Calculations on CdZnTe2 [I-42d] with PBE yield a polycrystalline shear modulus in the Voigt-Reuss-Hill approximation of 17.27 GPa, a VRH Young's modulus of 45.13 GPa, a ΔE relative to P3m1 of -20.98 meV per atom, a ν$_{VRH}$ of 0.307 and a polycrystalline longitudinal sound velocity of 3.380 km/s.
Calculations on orthorhombic MgCdPCl [No. 25] with PBE yield a polycrystalline shear modulus in the Voigt-Reuss-Hill approximation of 13.10 GPa, a VRH Young's modulus of 34.34 GPa, a ν$_{VRH}$ of 0.310, a polycrystalline longitudinal sound velocity of 3.918 km/s and a transverse acoustic velocity v$_{T}$ in polycrystalline form of 2.055 km/s.
With PBE, we obtain for hexagonal Ta$_{2}$NbN$_{3}$ [No. 174] a polycrystalline shear modulus in the Voigt-Reuss-Hill approximation of 177.9 GPa, a VRH Young's modulus of 444.3 GPa, a stiffness matrix element C11 of 510.4 GPa, a stiffness matrix element C12 of 199.3 GPa, a stiffness matrix element C13 of 150.8 GPa and a stiffness matrix element C33 of 630.1 GPa.
With LDA, we obtain for rock-salt InN [No. 225] (with the lattice vectors of ScN) a polycrystalline shear modulus in the Voigt-Reuss-Hill approximation of 157.9 GPa, a VRH Young's modulus of 410.2 GPa, a stiffness matrix element C11 of 582.2 GPa, a stiffness matrix element C12 of 219.4 GPa and a stiffness matrix element C44 of 143.9 GPa.